[r²SCAN+rVV10] lead formate (space group P212121, #19): single-axis rms displacement u_rms (Pb, 298 K) = 0.124 angstrom, single-axis rms displacement u_rms (H, 298 K) = 0.230 angstrom, single-axis rms displacement u_rms (C, 298 K) = 0.131 angstrom, single-axis rms displacement u_rms (O, 298 K) = 0.149 angstrom
[HSE06 with spin–orbit coupling] BiV3O9 (space group C2221), electrons (remark: The electrons are so heavy that they may hop rather than move in bands, which the calculation assumes): peak relaxation-time-normalized power factor at room temperature = 4.9 ×10¹⁰ W/(m K² s), peak relaxation-time-normalized power factor at 600 K = 5.5 ×10¹⁰ W/(m K² s), peak relaxation-time-normalized power factor at 900 K = 5.6 ×10¹⁰ W/(m K² s)